{"compound": "(001)-oriented β-gallia surface", "space_group": "C2/m", "system": "t_film = 16.9 Å", "method": "r2SCAN meta-GGA", "electron affinity [eV]": 5.31, "experiment": "Ga2O3 (C2/m): electron affinity = 4 eV (approximate)"}
{"compound": "Co₃MgO₄", "space_group": "C2/m", "method": "DFT (PBEsol)", "remark": "not the ground state", "volume [Å³/atom]": 9.2}
{"compound": "MoS₂Se₆W₃", "space_group": "P3m1", "system": "As substituting for S (next to 3 Mo), sublattice concentration 1/6", "method": "PET-OMat-S+D3(BJ) (machine-learned potential)", "substitution energy [eV]": 1.65}
{"compound": "Al₄As₂Ga₂PSb₃", "space_group": "Pm", "method": "PET-OMat-S (machine-learned potential)", "formation energy [eV/atom]": -0.26}